{"formula": "Sc2S3", "sg": "C2/m", "xc": "PBEsol", "enthalpy of formation [eV per atom]": -2.0, "measured": "Sc2S3 (Fddd): formation enthalpy -1171.5 kJ/mol (298 K)"}
{"formula": "Cu₂ZnCdV₂O₈", "sg": "C2/m", "xc": "PET-OMat-S (machine-learned potential)", "V/N [Å3/atom]": 12}
{"formula": "Zn₃HgW₂O₈", "sg": "P1", "xc": "r2SCAN", "mean bond length at the Hg site for 4-fold coordination [angstrom]": 2.631}
{"formula": "HfTiCN", "sg": "P2/m", "xc": "r2SCAN", "V/N [Å3/atom]": 11}
{"formula": "Ta₅Zr", "sg": "Cmmm", "case": "cell parameters taken from Ta₅Nb", "xc": "PBEsol", "lowest optical-branch frequency at the BZ center (negative for an imaginary mode) [1/cm]": 65.33}
{"formula": "Sr₃Ti₂ZrO₉", "sg": "P3̄m1", "xc": "CAM-B3LYP", "second-order elastic constant C33 [GPa]": 318.7, "second-order elastic constant C44 [GPa]": 118.6, "ν_VRH": 0.247, "polycrystalline P-wave velocity [km s⁻¹]": 8.040, "speed of sound (shear waves, polycrystal) [km s⁻¹]": 4.659, "elastic-constant Debye temperature TD [K]": 661.5}
{"formula": "MgTe", "sg": "F-43m", "case": "-1% biaxial strain in the (111) plane", "xc": "WC", "ΔE vs. the undeformed cell [meV per atom]": 1.299, "mean in-plane stress (negative in compression) [GPa]": -0.621}
{"formula": "ScPtNiZn", "sg": "F222", "xc": "r2SCAN", "DOS near EF (about ±0.4 eV) [states/eV per atom]": 0.400}
{"formula": "Mg₂Si₂P₃Bi", "sg": "C2", "xc": "GW (G₀W₀@LDA)", "calculated min. direct gap [eV]": 1.309}
{"formula": "Tl₂PdClBr₃", "sg": "Amm2", "xc": "PBEsol", "enthalpy of formation [eV per atom]": -0.8}
{"formula": "ScPdPtSn", "sg": "F-43m", "xc": "HSE06", "remark": "without LO-TO splitting", "highest Γ-point phonon frequency [1/cm]": 215}
{"formula": "SnGeS₂Se₂", "sg": "C2/m", "xc": "rVV10", "lattice parameter a [angstrom]": 6.431, "length of lattice vector b [angstrom]": 3.717, "lattice constant c [angstrom]": 11.93, "ρ_calc [g/cc]": 4.813, "average nearest-neighbor distance [angstrom]": 2.625, "mean bond length at the Sn site for 6-fold coordination [angstrom]": 2.619}